When the recoil ejection of O from the surface of reconstructed bare β-Ga2O3(010) (O atom 1.53 Å below the topmost atom, with 3 O-Ga bonds to the surface, recoil along the outward surface normal, 1.37 nm² cell, 0 K) is calculated with r²SCAN molecular dynamics (remark: not checked against measurements), the estimated outward translational energy of the desorbed O atom after a recoil of 8.658 eV is 0.13 eV, the estimated outward translational energy of the desorbed O atom after a recoil of 9.463 eV is 0.77 eV and the estimated outward translational energy of the desorbed O atom after a recoil of 10.28 eV is 1.39 eV.